First-principles data

[DFT (PBEsol)] Σ3 (112)[1-10] symmetric tilt CSL boundary in CsCl-type RhAl with Rh substituted by Mo, 0.87 nm² per solute atom (remark: not checked against measurements): minimum segregation energy over all sites, relative to a substitutional site in bulk RhAl (negative if bound) = -0.26 eV